Simulation summary

| crystal | symmetry | theory | mean atomic volume [Å3/atom] |
|---|---|---|---|
| Hf3ZrTa4Nb4 | Cm | DFT-PBEsol | 18.7 |
| ordered In₀.₆Al₀.₁Ga₀.₃P | Pm, no. 6 | DFT-r2SCAN | 23.6 |
| Ir₂SnPb | Amm2, no. 38 | DFT-PBEsol | 19.9 |
| Ba₂AuP | R3m, no. 160 | SevenNet-0 (machine-learned potential) | 38.8 |